First-principles data

- bare cubic TaN(100), distorted, surface Ta atom (bonded to 5 N, and to O and C of the adsorbate; 0.6 Å below the adsorbate-free surface's top heavy atom; one of 2 alike) beside intact adsorbed Mo(CO)6, coverage 0.65 per nm²: r2SCAN ΔSCF on r2SCAN+rVV10 geometries (remark: its lab check passed, but had no case like this; the thin slab distorts; the surface is metastable, as it has a lower form; the slab is probably too thin, so it may be 0.4 eV off; its calibration, in a metal, may not carry over) Ta 4f7/2 XPS peak position on a Fermi-referenced binding-energy scale calibrated with one measured line 24.13 eV
- α-cristobalite SiO2(101) surface with 4.9 single silanol groups per nm², Ta atom (in Cl4Ta; bonded to 4 Cl, and to 2 O of the surface) of the adsorbed product of the step O-H* + TaCl5 → O-TaCl4* + HCl, adsorbed at an areal density of 0.61/nm²: PBEsol ΔSCF on r2SCAN+rVV10 geometries (remark: its lab check passed, but had no case like this; its calibration, in a metal, may not carry over; the product may have lower forms; less sure for a transition metal in a compound) tantalum 4f7/2 ionisation energy referred to the adsorbate-free surface's vacuum level after calibration against a single measured line 32.44 eV